Computed values

compound; space group; case; functional; remark; result
Ag6TeO8; R-3; neutral missing oxygen atom (next to 1 O), relative to the pure elements, supercell of 30 atoms; HSE06; doubtful: it includes the strain energy of another functional's geometry; defect formation energy -0.19 eV
W13ZrB14; C2; -; PBEsol; -; density of states within about 0.4 eV of the Fermi level 0.367 states/eV per atom
Ag3Te2; P-42_1m; (001) slab, 5.1 Å thick film; HSE06; -; work function 5.38 eV
Pd2Ge3; Pnma; -; r2SCAN; -; volume 17.2 Å³/atom
K5AuI4; I4/mmm; (100) surface, 9.8 Å film; PBEsol; -; theoretical smallest direct gap 2.929 eV
GaMn4Ge; Cmcm; -; HSE06; doubtful: it includes the strain energy of another functional's geometry; energy of formation -0.03 eV/atom
BaInTeO6; P312; (11-20) surface, 5.5 Å film; r2SCAN; -; density of states within about 0.2 eV of the Fermi level 1.276 states/eV per atom
rock-salt TiC; Fm-3m; Re substituting for Ti, 1 in 16; rev-vdW-DF2; doubtful: it includes the strain energy of another functional's geometry; substitution energy 2.04 eV
ScY2Mg3; P4/mmm; (110) slab, 5.2 Å thick film; PBEsol; -; work function 3.51 eV
Au3RhHf2; P4mm; -; MS1; -; density of states within about 0.4 eV of the Fermi level 0.418 states/eV per atom
La3Ni2N3P2; I4/mmm; -; PBEsol+DMFT; -; "largest lasting moment of a d shell in the paramagnet 0.018 μB; largest instantaneous moment of a d shell 0.782 μB"
TiVAs; P4/nmm; (100) surface, 7.1 Å film; r²SCAN+D3(BJ)+SOC; -; work function 4.00 eV
BiScO3; R-3; neutral missing bismuth atom, 30 atoms/cell; r2SCAN; -; "mean outward shift of the defect site's first shell of neighbours 0.226 Å; largest shift of a host atom 0.556 Å"
ScKSeTe; R3m; neutral missing tellurium atom, 28 atoms/cell; MS1; -; "net spin moment of the cell 1.961 μB; largest spin moment on one atom 0.199 μB"
RuNiCu2; R3m; (11-20) surface, 7.7 Å film; SOGGA; -; density of states within about 0.2 eV of the Fermi level 1.171 states/eV per atom
LaMoO4F; C2/m; -; r2SCAN; -; "lattice constant a 9.968 Å; lattice constant b 7.658 Å; lattice constant c 7.149 Å"